Simulation summary

At the RPBE on r²SCAN geometries level, Ru in solid solution in ScAl [Pm-3m] (chemical potentials bounded by the elemental phases or spontaneous vacancy formation, competing compounds not considered) (remark: the same calculation in r2SCAN missed its lab check; may not be converged with the cell's size; this route is in doubt) shows a Sc-rich equilibrium activation enthalpy of diffusion via V_Sc, with its most stable site as the zero of energy of 4.02 eV and an activation energy for Sc-vacancy-mediated diffusion at equilibrium under Al-rich conditions, referenced to the most stable site of 1.43 eV.